Simulation summary

Task: estimate the r2SCAN result for SrTi2Ir2 (I4/mmm).
Answer: 4d-projected local density of states at the Fermi level per eV per strontium atom 0.52, 3d-projected local density of states at the Fermi level per eV per titanium atom 1.38 and 5d-projected local density of states at the Fermi level per eV per iridium atom 0.20

Q: What does r2SCAN give for rhombohedral HgIn4SnS8 (R3m)?
A: The 5d-projected local density of states at the Fermi level per eV per mercury atom is 0.010, the 5s-projected local density of states at the Fermi level per eV per indium atom is 0.058, the 5p-projected local density of states at the Fermi level per eV per indium atom is 0.027, the 5s-projected local density of states at the Fermi level per eV per tin atom is 0.91, the 5p-projected local density of states at the Fermi level per eV per tin atom is 0.031 and the 3p-projected local density of states at the Fermi level per eV per sulfur atom is 0.23.

Task: estimate the r2SCAN result for tetragonal La2Bi2OS4F (P-4m2).
Answer: 2p-projected local density of states at the Fermi level per eV per fluorine atom 0.002

Q: What does r2SCAN give for tetragonal LaZn11 (I4_1/amd)?
A: The 5d-projected local density of states at the Fermi level per eV per lanthanum atom is 0.78, the 4f-projected local density of states at the Fermi level per eV per lanthanum atom is 0.13 and the 3d-projected local density of states at the Fermi level per eV per zinc atom is 0.007.

Q: What does r2SCAN give for La2Zn17 (R-3m)?
A: The 5d-projected local density of states at the Fermi level per eV per lanthanum atom is 0.65, the 4f-projected local density of states at the Fermi level per eV per lanthanum atom is 0.079 and the 3d-projected local density of states at the Fermi level per eV per zinc atom is 0.005.

Q: What does r2SCAN give for orthorhombic Mg2CoNiGe2 (Ibam)?
A: The 3d-projected local density of states at the Fermi level per eV per cobalt atom is 0.75, the 3d-projected local density of states at the Fermi level per eV per nickel atom is 0.47, the 4s-projected local density of states at the Fermi level per eV per germanium atom is 0.039 and the 4p-projected local density of states at the Fermi level per eV per germanium atom is 0.47.

Task: estimate the r2SCAN result for monoclinic Ni6Rh2Pt (C2/m).
Answer: 3d-projected local density of states at the Fermi level per eV per nickel atom 1.13, 4d-projected local density of states at the Fermi level per eV per rhodium atom 0.86 and 5d-projected local density of states at the Fermi level per eV per platinum atom 0.70

Task: estimate the r2SCAN result for Ba2Si3 (Cmcm).
Answer: 5d-projected local density of states at the Fermi level per eV per barium atom 0.46 and 3p-projected local density of states at the Fermi level per eV per silicon atom 0.21

Task: estimate the r2SCAN+U result for orthorhombic cobalt dioxide (Pbcn).
Answer: 3d-projected local density of states at the Fermi level per eV per cobalt atom 0.13 and 2p-projected local density of states at the Fermi level per eV per oxygen atom 0.10

Q: What does r2SCAN give for La8Ir5Cu (I-4)?
A: The 5d-projected local density of states at the Fermi level per eV per lanthanum atom is 0.23, the 4f-projected local density of states at the Fermi level per eV per lanthanum atom is 0.028, the 5d-projected local density of states at the Fermi level per eV per iridium atom is 0.070 and the 3d-projected local density of states at the Fermi level per eV per copper atom is 0.022.

Task: estimate the r2SCAN result for tetragonal Mg3HfPd4 (I4/mmm).
Answer: 5d-projected local density of states at the Fermi level per eV per hafnium atom 1.30 and 4d-projected local density of states at the Fermi level per eV per palladium atom 0.24

Task: estimate the r2SCAN result for orthorhombic TiNb12Al3 (Pmmm).
Answer: 3d-projected local density of states at the Fermi level per eV per titanium atom 1.03, 4d-projected local density of states at the Fermi level per eV per niobium atom 1.24 and 3p-projected local density of states at the Fermi level per eV per aluminum atom 0.33

Task: estimate the r2SCAN result for tetragonal Pt5SiBi (P4/mmm).
Answer: 5d-projected local density of states at the Fermi level per eV per platinum atom 0.39, 3p-projected local density of states at the Fermi level per eV per silicon atom 0.057, 6s-projected local density of states at the Fermi level per eV per bismuth atom 0.13 and 6p-projected local density of states at the Fermi level per eV per bismuth atom 0.49

Q: What does r2SCAN give for TaPd2Cu (I4/mmm)?
A: The 5d-projected local density of states at the Fermi level per eV per tantalum atom is 1.16, the 4d-projected local density of states at the Fermi level per eV per palladium atom is 0.17 and the 3d-projected local density of states at the Fermi level per eV per copper atom is 0.066.

Task: estimate the r2SCAN result for tetragonal La2NiRh4Sn3 (P-4m2).
Answer: 5d-projected local density of states at the Fermi level per eV per lanthanum atom 0.58, 4f-projected local density of states at the Fermi level per eV per lanthanum atom 0.076, 3d-projected local density of states at the Fermi level per eV per nickel atom 1.42, 4d-projected local density of states at the Fermi level per eV per rhodium atom 0.46, 5s-projected local density of states at the Fermi level per eV per tin atom 0.050 and 5p-projected local density of states at the Fermi level per eV per tin atom 0.35

Task: estimate the r2SCAN result for tetragonal Ir2HfGa (P4/mmm).
Answer: 5d-projected local density of states at the Fermi level per eV per iridium atom 0.25, 5d-projected local density of states at the Fermi level per eV per hafnium atom 0.21, 4s-projected local density of states at the Fermi level per eV per gallium atom 0.12 and 4p-projected local density of states at the Fermi level per eV per gallium atom 0.11

Q: What does r2SCAN give for NbNiPd (Pmmn)?
A: The 4d-projected local density of states at the Fermi level per eV per niobium atom is 0.90, the 3d-projected local density of states at the Fermi level per eV per nickel atom is 0.48 and the 4d-projected local density of states at the Fermi level per eV per palladium atom is 0.24.

Task: estimate the r2SCAN result for tetragonal Hf4MnZn3 (P4/mmm).
Answer: 5d-projected local density of states at the Fermi level per eV per hafnium atom 0.52, 3d-projected local density of states at the Fermi level per eV per manganese atom 0.29 and 3d-projected local density of states at the Fermi level per eV per zinc atom 0.011

Q: What does r2SCAN give for monoclinic La3Pt4Ga2 (C2/m)?
A: The 5d-projected local density of states at the Fermi level per eV per lanthanum atom is 0.78, the 4f-projected local density of states at the Fermi level per eV per lanthanum atom is 0.084, the 5d-projected local density of states at the Fermi level per eV per platinum atom is 0.20, the 4s-projected local density of states at the Fermi level per eV per gallium atom is 0.060 and the 4p-projected local density of states at the Fermi level per eV per gallium atom is 0.49.

Task: estimate the r2SCAN result for tetragonal Ag6ZnIn (P4/mmm).
Answer: 4d-projected local density of states at the Fermi level per eV per silver atom 0.044, 3d-projected local density of states at the Fermi level per eV per zinc atom 0.004, 5s-projected local density of states at the Fermi level per eV per indium atom 0.096 and 5p-projected local density of states at the Fermi level per eV per indium atom 0.54

Q: What does r2SCAN+rVV10 give for orthorhombic Ba2Pd5Sb4 (Fmmm)?
A: The 5d-projected local density of states at the Fermi level per eV per barium atom is 0.33, the 4d-projected local density of states at the Fermi level per eV per palladium atom is 0.19, the 5s-projected local density of states at the Fermi level per eV per antimony atom is 0.036 and the 5p-projected local density of states at the Fermi level per eV per antimony atom is 0.44.

Q: What does r2SCAN give for BaSrAl4 (F-43m)?
A: The 5d-projected local density of states at the Fermi level per eV per barium atom is 0.51, the 4d-projected local density of states at the Fermi level per eV per strontium atom is 0.43 and the 3p-projected local density of states at the Fermi level per eV per aluminum atom is 0.38.

Q: What does r2SCAN give for orthorhombic Eu2In (Pnma)?
A: The 5d-projected local density of states at the Fermi level per eV per europium atom is 0.80, the 4f-projected local density of states at the Fermi level per eV per europium atom is 0.65, the 5s-projected local density of states at the Fermi level per eV per indium atom is 0.029 and the 5p-projected local density of states at the Fermi level per eV per indium atom is 1.19.

Q: What does r2SCAN give for hexagonal Hf2IrAl3 (P6_3/mmc)?
A: The 5d-projected local density of states at the Fermi level per eV per hafnium atom is 0.95, the 5d-projected local density of states at the Fermi level per eV per iridium atom is 0.64 and the 3p-projected local density of states at the Fermi level per eV per aluminum atom is 0.15.